According to r2SCAN+rVV10, tetrakis(dimethylamido)molybdenum adsorbed on a full inhibitor layer of bis(dimethylamino)dimethylsilane (bound by SiMe2(NMe2)2 + H* → SiC4H12N* + C2H7N; 2.1 per nm²) on amorphous SiO2 surface with an OH density of 4.1 nm⁻² (1.45 nm² periodic slab model) (remark: one patch of a glass that a learned potential made; the slab has a lower form) has a minimum interatomic distance between N of the adsorbed molecule and H of the inhibitor layer of 2.55 Å, a Mo height of the precursor above the pristine layer's top heavy atom of 2.1 Å and a net Bader charge of the adsorbed molecule of 0.01 e. According to r2SCAN+rVV10, tetrakis(dimethylamido)hafnium adsorbed on a full inhibitor layer of butanethiol (bound by BuSH → C4H9S* + ½ H2; 5.0 per nm²) on Mo(110) with a (2×1) overlayer of 0.5 ML O in threefold hollow sites (1.82 nm² periodic slab model) has a minimum interatomic distance between N of the adsorbed molecule and H of the inhibitor layer of 2.53 Å, a Hf height of the precursor above the pristine layer's top heavy atom of 2.5 Å and a net Bader charge of the adsorbed molecule of 0.02 e.